Computed values

Q: What does GFN1-xTB (tight binding) give for SnCSi10 (space group Pm)?
A: The mean atomic volume is 20.3 Å3/atom.

Q: What does LDA (VWN) give for Co6Pd (space group C2/m)?
A: The net spin moment is 1.47 Bohr magnetons per atom.